1. (010) Mn5Ga6 surface in Immm, 9.2 Å slab: BEEF-vdW work function 4.30 eV
2. trisilver tetroxide (Ag3O4), thin (010)-oriented layer, ca. 9 Å thick, outermost oxygen exchanged for sulfur: DFT-r2SCAN work function 5.89 eV